Simulation summary

Q: What does r²SCAN+rVV10 give for monoclinic NaNi₂AlO₆ (space group C2/m, #12)?
A: The calculated E_g^dir is 2.05 eV.

Q: What does hybrid DFT (HSE06) give for orthorhombic Ba₂Sr(O₂)₃ (space group Immm, #71)?
A: The calculated E_g^dir is 3.90 eV, the ρ is 5.39 g cm⁻³ and the energy above the lowest-energy combination of other phases is 19 meV per atom.

Q: What does hybrid DFT (HSE06) give for monoclinic YAlB₂O₆ (space group C2/c, #15)?
A: The calculated E_g^dir is 7.83 eV.

Q: What does hybrid DFT (HSE06) give for tetragonal LiCu₂SbS₄ (space group I-42m, #121)?
A: The calculated E_g^dir is 1.50 eV, the ρ is 3.91 g cm⁻³ and the energy above the lowest-energy combination of other phases is -1 meV per atom.

Task: estimate the r²SCAN+U result for rhombohedral FeAl₃O₆ (space group R3, #146).
Answer: calculated E_g^dir 3.44 eV

Q: What does hybrid DFT (HSE06) give for rhombohedral KAg(CN)₂ (space group R-3, #148)?
A: The calculated E_g^dir is 4.05 eV.

Q: What does hybrid DFT (HSE06) give for rhombohedral Li₃Y₂As₂P (space group R-3m, #166)?
A: The calculated E_g^dir is 1.23 eV.

Q: What does hybrid DFT (HSE06) give for orthorhombic KVHCl₂ (space group Cmcm, #63)?
A: The calculated E_g^dir is 4.17 eV.

Q: What does DFT (PBE) give for CsMn2SnO6 (space group Pm)?
A: The calculated E_g^dir is 0.49 eV.

Task: estimate the hybrid DFT (HSE06) result for triclinic (C₃H₃N₃)₂(I₂) (space group P-1, #2).
Answer: calculated E_g^dir 3.72 eV

Q: What does hybrid DFT (HSE06) give for TlCdSbTe3 (space group Cc)?
A: The calculated E_g^dir is 1.20 eV.

Task: estimate the hybrid DFT (HSE06) result for tetragonal PdGeI₄ (space group I4/mcm, #140).
Answer: calculated E_g^dir 1.25 eV

Q: What does hybrid DFT (HSE06) give for TbNbO4 (space group Cmcm) (remark: 4f levels left out)?
A: The calculated E_g^dir is 5.95 eV.

Task: estimate the hybrid DFT (HSE06) result for rhombohedral Li₃TlF₆ (space group R3, #146).
Answer: calculated E_g^dir 5.30 eV

Q: What does r²SCAN+D4 give for triclinic Hg₂OCl (space group P-1, #2)?
A: The calculated E_g^dir is 1.38 eV.

Task: estimate the hybrid DFT (HSE06) result for orthorhombic Cr₂TaWO₈ (space group Imm2, #44).
Answer: calculated E_g^dir 1.67 eV